First-principles data

According to r²SCAN molecular dynamics, the recoil ejection of TiO from the surface of initially bare TiN(100), then modified (N replaced by O: 1.4 per nm²) (kick along the outward normal to the group TiO as a whole with ligands that it shared with its neighbours, which has 4 Ti-N and 4 O-Ti bonds to the surface and whose Ti lies 0.20 Å below the highest atom, 0.71 nm² cell at 0 K, one trajectory after a recoil of 11.17 eV) has an outward normal displacement Δz of TiO at 9.22 fs of 0.520 angstrom, an outward normal displacement Δz of TiO at 19.4 fs of 1.05 angstrom, an outward normal displacement Δz of TiO at 30.78 fs of 1.56 angstrom, an outward normal displacement Δz of TiO at 44.48 fs of 2.05 angstrom, an outward normal displacement Δz of TiO at 60.38 fs of 2.51 angstrom and an outward normal displacement Δz of TiO at 82.83 fs of 3.04 angstrom.